DFT results

## KNbS4 (No. 15)
r2SCAN+rVV10 results
me* (DOS): 0.81 m₀
effective density of states in the conduction band at 300 K: 1.8e+19 cm⁻³
energy separation between the two lowest conduction bands: 0.97 eV
mh*: 2.2 m₀
hole density-of-states effective mass: 4.1 m₀
effective density of states in the valence band at 300 K: 2.1e+20 cm⁻³

## ZrPtSi (No. 62)
r²SCAN results
average Bader volume of Zr: 13.5 Å3
average Bader volume of Pt: 21.2 Å3
average Bader volume of Si: 14.4 Å3